Calculated properties

shorted metal-ferroelectric-metal structure of Pca2_1 Hf0.5Zr0.5O2(001) with Mo(110) as top and bottom electrodes, thickness 8 cation layers, ordered alloy, bcc-Mo strained to the film's in-plane lattice, single domain, abrupt interfaces, cubic fluorite as the polarization reference, top interface enriched by 1/2 N per outermost cation, polarization pointing up by r²SCAN+rVV10 (remark: not checked against measurements) => change in the top electron barrier on going from the stoichiometric to the off-stoichiometric interface 0.18 eV
shorted metal-ferroelectric-metal structure of Pca2_1 Hf0.5Zr0.5O2(001) with W(110) as top and bottom electrodes, 8 cation planes thick, ordered alloy, bcc W strained to fit the film, abrupt single-domain model, polarization counted from cubic fluorite, with 1/2 O removed and 1/2 N added for each outermost cation at its top interface, polarized toward the top interface by r²SCAN+rVV10 (remark: not checked against measurements) => change in the top electron barrier on going from the stoichiometric to the off-stoichiometric interface -0.68 eV